amorphous MgSiO3, one N2 molecule, at one cell's bottleneck, centred 1.95 Å from the nearest atom of the undisturbed glass, closest contact N to O 2.28 Å; transition-state theory on r²SCAN+rVV10 (remark: not checked against measurements; a learned potential made the glass; bonds of the glass change; a lower path may be missing; uncertain by an order of magnitude or more; a real film may be far more permeable); log10 P at 25 °C for that cell (dilute-gas permeability P in mol/(m·s·Pa)) -61.6; log10 P at 200 °C for that cell (dilute-gas permeability P in mol/(m·s·Pa)) -44.6; log10 P at 400 °C for that cell (dilute-gas permeability P in mol/(m·s·Pa)) -35.9; log10 P at 900 °C for that cell (dilute-gas permeability P in mol/(m·s·Pa)) -27.1
SiO₂ glass of ordinary density modelled by the bond-switching method, one NO molecule; transition-state theory on PBE0-D3(BJ) on r²SCAN+rVV10 geometries (remark: not checked against measurements; the glass is a bond-switching model; the search can miss sites where the gas takes an electron or reacts; uncertain by an order of magnitude or more; a real film may be far more permeable; in some cells one of the path's saddles is unconfirmed, so the barrier may be too low); decadic logarithm of the gas permeability coefficient in mol/(m s Pa), low-concentration limit, 25 °C, median of 5 model cells -26.0; decadic logarithm of the gas permeability coefficient in mol/(m s Pa), low-concentration limit, 200 °C, median of 5 model cells -22.1; decadic logarithm of the gas permeability coefficient in mol/(m s Pa), low-concentration limit, 400 °C, median of 5 model cells -20.1; decadic logarithm of the gas permeability coefficient in mol/(m s Pa), low-concentration limit, 900 °C, median of 5 model cells -17.9
CaMgSi₂O₆ with an amorphous structure, one Ar atom, at one cell's bottleneck, in a ring of 1 Ca, 2 Mg, 3 Si and 6 O atoms, centred 1.97 Å from the nearest atom of the undisturbed glass, closest contact Ar to O 2.52 Å; transition-state theory on r²SCAN+rVV10 (remark: not checked against measurements; a learned potential made the glass; bonds of the glass change; uncertain by an order of magnitude or more; a real film may be far more permeable); log10 P at 25 °C for that cell (dilute-gas permeability P in mol/(m·s·Pa)) -55.5; log10 P at 200 °C for that cell (dilute-gas permeability P in mol/(m·s·Pa)) -40.3; log10 P at 400 °C for that cell (dilute-gas permeability P in mol/(m·s·Pa)) -32.5; log10 P at 900 °C for that cell (dilute-gas permeability P in mol/(m·s·Pa)) -24.7
La₂Si₂O₇ with an amorphous structure, one triplet O2 molecule; transition-state theory on PBE0-D3(BJ) on r²SCAN+rVV10 geometries (remark: not checked against measurements; a learned potential made the glass; the search can miss sites where the gas takes an electron or reacts; uncertain by an order of magnitude or more; a real film may be far more permeable; in some cells one of the path's saddles is unconfirmed, so the barrier may be too low, or a lower path may be missing, or the barrier is only a lower bound for its path); decadic logarithm of the gas permeability coefficient in mol/(m s Pa), low-concentration limit, 25 °C, median of 5 model cells -53.4; decadic logarithm of the gas permeability coefficient in mol/(m s Pa), low-concentration limit, 200 °C, median of 5 model cells -39.5; decadic logarithm of the gas permeability coefficient in mol/(m s Pa), low-concentration limit, 400 °C, median of 5 model cells -32.4; decadic logarithm of the gas permeability coefficient in mol/(m s Pa), low-concentration limit, 900 °C, median of 5 model cells -25.2